Computed values

| Crystal | Space group | System | Functional | Result |
|---|---|---|---|---|
| MgSc2Se2S2 | C2 | - | r²SCAN | speed of sound (shear waves, polycrystal) 1.869 km s⁻¹; Debye temperature ΘD from the average sound velocity 206.2 K |
| Ir2P2Sr | I4/mmm | under uniaxial strain of +3% in the [110] direction | HSE06 | calculated bandgap energy 0.00 eV |
| Sr3V2O8 | R-3m | -1% biaxial strain in the (10-10) plane | MACE-MPA-0 (machine-learned potential) | strain energy Es 1.384 meV atom⁻¹; average in-plane stress (tensile positive) -1.534 GPa |
| Cu8In3Sn | R3m | - | r2SCAN+SOC | cell volume per atom 14.7 Å^3/atom |